According to r2SCAN+rVV10, the (001) surface of La3Ni4Si4 in I4/mmm (no spin) has a work function of 2.54 eV. According to r²SCAN, Br|Si3|H at −2.6% strain with 5×10¹² electrons per cm² has a Stark contribution to the band-gap shift of 26 meV. According to HSE, KSi<sub>2</sub>H in P3m1 has a calculated minimum vertical gap between the valence and conduction bands of 2.47 eV. According to GGA-PBE, CsLaRu<sub>4</sub>P<sub>4</sub> in P4/mmm has a ΔE<sub>f</sub> of -0.86 eV per atom. According to HSE06, with the vacuum from r2SCAN+rVV10, the (101) surface of chalcopyrite CuAlS2 in I-42d has an IP (HSE06) of 6.26 eV and an E<sub>vac</sub> − E<sub>CBM</sub> (HSE06, most stable face) of 3.12 eV. According to r²SCAN, Zr<sub>2</sub>N<sub>2</sub>Te in P-3m1 has an atomic volume of 16.8 Å^3/atom. According to GGA-PBEsol, Si(111) with 1/3 ML each of Br, CN and OH (remark: counted from the hydrogen-terminated face) has an additional surface stress of -0.0772 N/m. According to GW (G0W0@r2SCAN), zircon-type ScAsO<sub>4</sub> has a calculated bandgap energy of 6.88 eV. According to r2SCAN+rVV10, La2Ni2I in P63/mmc has a theoretical density of 6.77 g/cm3, a formation energy with respect to competing phases of -61 meV/atom, a cohesive energy of 4.72 eV per atom and a density of states at the Fermi energy of 0.84 per eV per atom. According to HSE, Li<sub>2</sub>CdSnSe<sub>4</sub> in Pmn2<sub>1</sub> has a calculated bandgap energy of 2.31 eV. As measured, Li2CdSnSe4 (orthorhombic) has a band gap of 2.2 eV. At the RPBE level, CsBaInTe<sub>3</sub> in Cmcm (compare: mixture) shows a V<sub>RPBE</sub> of 51.87 Å^3/atom and a ΔE<sub>f</sub> (RPBE) of -1.107 eV per atom. At the VASP (HSE06 single points, Freysoldt) level, HfO<sub>2</sub> containing a three-coordinate vacancy with Δμ(O) set to −2 eV shows a thermal ionisation energy of the first trapped electron of 2.10 eV and a first-electron lattice relaxation energy E<sub>rel</sub> of 1.30 eV. According to PBE+U, Ag(100)|MgO|NiO|NiO has a work function Φ of 3.54 eV, an E<sub>order</sub> of 65.1 meV, a 2D stress of the film of -2.23 N/m and a work of separation W<sub>sep</sub> of 0.359 J/m². According to RPBE, the (111) surface plane of AgCu4Tm in F-43m has a hydrogen adsorption energy calculated with the RPBE functional of -0.36 eV, a ΔE<sub>ads</sub>(CH<sub>3</sub>) at the RPBE level of 0.60 eV and a H adsorption energy minus CH<sub>3</sub> adsorption energy (RPBE) of -0.96 eV. According to r²SCAN, Sr3Ga3TaSi2O14 in P321 has a ΔE<sub>f</sub> of -2.92 eV per atom. According to PET-MAD, on a structure that it relaxed and DFT didn't, a (210)-oriented surface of MoNiSi in Pnma has a MLIP adsorption energy E<sub>ads</sub> of C at the MLIP-relaxed geometry of 1.83 eV, a MLIP adsorption energy E<sub>ads</sub> of O at the MLIP-relaxed geometry of -0.89 eV and an E<sub>ads</sub>(C) − E<sub>ads</sub>(O) (MLIP relaxation and energies) of 2.72 eV. At the VASP (RPBE) level, the Au overlayer on Ir(111) shows a lowest energy of exchange with the subsurface layer of 1.45 eV, a vertical distance of OH above the scaling line of 0.18 eV, an overpotential for ORR of 0.789 V and a dissolution potential of 1.58 V. At the r²SCAN level, LuAlCO in R-3m shows a magnetic moment of 0.00 μB per atom. According to r2SCAN+rVV10, Li<sub>2</sub>NH in Pnma has a theoretical density of 1.47 g/cm3, a formation energy with respect to competing phases of -21 meV/atom and a cohesive energy of 3.20 eV per atom. Experimentally, Li2NH (phase not stated) has a density of 1.48 g/cm³. At the r2SCAN+rVV10 level, Ca(NH<sub>2</sub>)<sub>2</sub> in I4<sub>1</sub>/amd shows a magnetic moment of 0.00 μB per atom. At the learned potential, on a structure that it relaxed and DFT didn't level, a (110)-oriented surface of Heusler MgNi<sub>2</sub>Sb shows a MLIP adsorption energy E<sub>ads</sub> of O at the MLIP-relaxed geometry of -0.85 eV. At the VASP (PBEsol with hybrid band edges) level, 375 °C-annealed InP with a GaP content of 15% and magnesium doping of 10^19.2 cm⁻³ (growth conditions: 1000 °C, anion share 0, 10^−1.5 bar hydrogen) shows a log₁₀ of the free-hole density n<sub>h</sub> in cm⁻³ of 18.10, a log₁₀ of the solubility C<sub>sol</sub> in cm⁻³ of 19.74 and a supersaturation of the dopant of -0.101 eV. According to r²SCAN, CsLiMoO<sub>4</sub> in F-43m has a theoretical density of 3.34 g/cm3, a formation energy with respect to competing phases of 7 meV/atom and a cohesive energy of 5.07 eV per atom. According to r2SCAN+rVV10, BeIn2S4 in P21/m has an atomic volume of 21.1 Å^3/atom.